DFT-HSE06 gives tetragonal Nb5Au (space group P4/mmm, #123) an energy of formation of 0.0 eV per atom.
SevenNet-l3i5 (machine-learned potential) gives tetragonal SrAgO2 (space group P4/mmm, #123) an energy of formation of -1.5 eV per atom.
DFT-PBEsol predicts that B19 TiPt (space group Pmma) (+1.12% shear strain between [100] and [010]) (remark: without LO-TO splitting) has a top optical phonon of 258 cm⁻¹.
DFT-r2SCAN predicts that tetragonal Al2SnS (space group I-42d, #122) has a lowest optical phonon at the zone centre (negative if imaginary) of 75.48 cm⁻¹, a mean electronic relative permittivity of 11.10 and a long-wavelength refractive index (mean over directions) of 3.332.